According to r2SCAN+U, Ba2MgFe2B2P4O18 (space group P-1) has a theoretical least direct gap of 3.66 eV.